| crystal | system | method | remark | result |
|---|---|---|---|---|
| acid ionization of [In(C2H3N3)(H2O)5]³⁺ in water to H⁺ and the conjugate base [In(C2H3N3)(OH)(H2O)4]²⁺ | ligand, in any protonation state: 1,2,4-triazole | ωB97M-V/SMD//B3LYP-D4 with 12 explicit outer waters plus a DLPNO-CCSD(T) correction found without them | the same calculation in ωB97M-V/SMD missed its lab check; the method's mean absolute error on like measurements is 1.9 log units; a structure keeps a stray imaginary mode | pK_a at 25 °C 3.3 |
| H⁺ dissociation from aqueous [BF3(OH)]⁻ to form [BOF3]²⁻ | - | PBE0-D3(BJ)/SMD//B3LYP-D4 with 12 explicit outer waters | the same calculation in ωB97M-V/SMD missed its lab check; the method's mean absolute error on like measurements is 2.2 log units | pK_a at 25 °C 14.4 |
| aqueous-phase reaction H4P2O7 = H3P2O7⁻ + H⁺ | ligand, in any protonation state: pyrophosphate | ωB97M-V/SMD//B3LYP-D4 with 12 explicit outer waters plus a DLPNO-CCSD(T) correction found without them | the method's mean absolute error on like measurements is 1.0 log units; a species often fell apart among outer waters | pK_a at 25 °C -2.0 |
| reaction [LaF(H2O)8]²⁺ ⇌ [LaF(OH)(H2O)6]⁺ + H2O + H⁺ in aqueous solution | - | ωB97M-V/SMD//B3LYP-D4 with no outer waters and a literature proton hydration energy | this method missed its lab check; the method's mean absolute error on like measurements is 4.1 log units | pK_a at 25 °C 12.7; standard Gibbs free energy of reaction at 25 °C 72.4 kJ/mol |
| reaction [Co(NH2OH)(H2O)5]²⁺ ⇌ [Co(NH2OH)(OH)(H2O)4]⁺ + H⁺ in aqueous solution | ligand, in any protonation state: hydroxylamine | LC-ωPBE-D3(BJ)/SMD//B3LYP-D4 with no outer waters and a literature proton hydration energy | the same calculation in ωB97M-V/SMD missed its lab check; the method's mean absolute error on like measurements is 4.1 log units | pK_a at 25 °C 6.7 |
| formation of neutral [AuCl2(OH)(H2O)] and H⁺ from the [AuCl2(H2O)2]⁺ cation in water | - | ωB97M-V/SMD//B3LYP-D4 with no outer waters and a literature proton hydration energy | this method missed its lab check; the method's mean absolute error on like measurements is 4.1 log units | pK_a at 25 °C -8.0; standard Gibbs free energy of reaction at 25 °C -45.6 kJ/mol |
| the aqueous equilibrium [PtCl2(OH)2(H2O)2] ⇌ [PtCl2(OH)3(H2O)]⁻ + H⁺ | - | LC-ωPBE-D3(BJ)/SMD//B3LYP-D4 with no outer waters and a literature proton hydration energy | the same calculation in ωB97M-V/SMD missed its lab check; the method's mean absolute error on like measurements is 4.1 log units | pK_a at 25 °C 4.1 |
| formation of neutral [InF2(OH)(H2O)3] and H⁺ from the [InF2(H2O)4]⁺ cation in water | - | DLPNO-CCSD(T)/CBS//B3LYP-D4 plus ωB97M-V/SMD solvation with no outer waters and a literature proton hydration energy | the same calculation in ωB97M-V/SMD missed its lab check; the method's mean absolute error on like measurements is 4.4 log units; a structure keeps a stray imaginary mode | pK_a at 25 °C 4.5 |